Calculated properties

Formula & Space group & Case & Functional & Result \\
\hline
tetragonal spinel Cu$_2$GeO$_4$ & - & Ga$_{\mathrm{Ge}}$, 1/4 substitution & PET-OMat-S (machine-learned potential) & substitutional energy 0.25 eV \\
Al$_3$Co(0001) slab & P6$_3$/mmc, no. 194 & 3.7 Å thick film & rVV10 & net spin moment 0.16 μ_B/atom \\